First-principles data

| Formula | Space group | Theory | Mean distance between the platinum site and the 14 closest atoms [angstrom] |
|---|---|---|---|
| Cu5NiPt2 | C2/m, No. 12 | DFT (PBEsol) | 2.708 |